At the r²SCAN level, Zn2In3MnS8 (R-3m) shows a volume of 20.8 Å³/atom.
According to GGA-PBEsol, TaAs (tantalum arsenide) (No. 63) has a volume of 16.7 Å³/atom.